Simulation summary

Compound, Symmetry, Case, Method, Remark, ΔE_sub [eV]
CaC2-type SrC2, -, "Y substitutional on Sr (Y_Sr), 1/8 substitution", r2SCAN, -, -0.17
zinc-blende CdSe, F-43m, "In substituting for Cd, 1 in 16", PBE, -, 0.61
VSiC2, P3m1, "Ga substituting for Si (site 2 of 2), 1 in 8", r²SCAN+SOC, doubtful: it includes the strain energy of another functional's geometry, 1.39
Co6MoTa, P4/mmm, "W substitutional on Ta (W_Ta), 1/4 substitution", r2SCAN, doubtful: it includes the strain energy of another functional's geometry, 0.89
Ge7Si5, P3m1, "Al substituting for Si (site 2 of 5), 1 in 15", RPBE, doubtful: it includes the strain energy of another functional's geometry, 0.21
GeSi7, R3m, "Al substitutional on Ge (Al_Ge), 1/4 substitution", LDA, -, 0.88
NbHfS4, P-3m1, "Ta substitutional on Nb (Ta_Nb), 1/4 substitution", r²SCAN+rVV10, doubtful: it includes the strain energy of another functional's geometry, -0.14
LaIrIn5, P4/mmm, "Pt substituting for Ir, 1 in 4", PBEsol, -, -0.62
Ti2CrN3, P-3m1, "Nb substituting for Cr, 1 in 4", PBEsol, -, -1.18
Cd2SeSO8, Pm, "In substitutional on Cd (In_Cd) (site 2 of 2), 1/4 substitution", PBEsol, doubtful: it includes the strain energy of another functional's geometry, 0.54
Ga3InN4, P3m1, "Cd substitutional on Ga (Cd_Ga) (site 1 of 3), 1/12 substitution", PBEsol, -, 3.51
GaAs, P3m1, "Fe substitutional on Ga (Fe_Ga), 1/18 substitution", PET-OMat-S (machine-learned potential), -, 1.73
Ta2F, Fmmm, "Se substitutional on F (Se_F), 1/12 substitution", PBEsol, -, 2.39
Pd2GeSi, Pmc21, "Al substitutional on Si (Al_Si), 1/8 substitution", PBE, -, -0.69
wurtzite InN, P63mc, "Ge substituting for N, 1 in 18", SevenNet-l3i5 (machine-learned potential), -, 2.30
SnGe15, Cm, "B substitutional on Ge (B_Ge) (site 9 of 15), 1/30 substitution", PBE, -, 0.94
GaCuS2, R-3m, "Hg substitutional on Ga (Hg_Ga), 1/7 substitution", PBEsol, -, 1.50
GaIn2LuO6, R3, "Cl substitutional on O (Cl_O) (site 1 of 2), 1/24 substitution", SevenNet-l3i5 (machine-learned potential), -, 2.75
CuCa2O2Br2, -, "Te substitutional on Br (Te_Br) in a sheet, 1/8 substitution", PET-OMat-S (machine-learned potential), -, 2.62
TiTaCN, R3m, "O substituting for N, 1 in 7", MACE-MPA-0 (machine-learned potential), -, -1.54
Al3Ga4As7, R3m, "Sn substitutional on Al (Sn_Al) (site 2 of 3), 1/9 substitution", r2SCAN, -, 2.10
GeSi2N4, Pm, "Al substitutional on Ge (Al_Ge) (site 2 of 2), 1/4 substitution", MACE-MPA-0 (machine-learned potential), -, -1.73
Sn2Hf2S7Te, Cm, "Sc substitutional on Hf (Sc_Hf), 1/4 substitution", PBEsol, -, 0.16
AuSrSi3, I4mm, "Ge substitutional on Si (Ge_Si) (5-fold site), 1/15 substitution", PET-MAD-S 1.6 (machine-learned potential), -, 0.02
HfSTe, P3m1, "Bi substitutional on Te (Bi_Te), 1/9 substitution", SevenNet-0 (machine-learned potential), doubtful: it includes the strain energy of another functional's geometry, 1.55
In3AlN4, Cm, "Si substituting for N (site 3 of 4), 1 in 16", r2SCAN, doubtful: it includes the strain energy of another functional's geometry, 4.29
VGaC2, R3m, "Ge substitutional on vanadium (Ge_V), 1/7 substitution", PET-OMat-S (machine-learned potential), -, 1.23
W, -, "substitutional Cu (Cu_W), 1/32 substitution", PBEsol, doubtful, 1.48
Hf4C3N, Pm-3m, "Sn substitutional on Hf (Sn_Hf) (next to 4 C and 2 N), 1/16 substitution", PET-OMat-S (machine-learned potential), -, 5.96
α-Ga4GeO8, C2/m, "Al substituting for Ga (6-fold site), 1 in 8", LDA, doubtful: it includes the strain energy of another functional's geometry, -3.12
TaZrC2, P4/mmm, "Mo substitutional on Ta (Mo_Ta), (001)-oriented, in-plane biaxial strain of -1.6%, 1 of 8 sites doped", LDA, doubtful: it includes the strain energy of another functional's geometry, 1.60
AlInCdO4, R3m, "Pb substitutional on Al (Pb_Al), 1/4 substitution", PBE, -, 5.65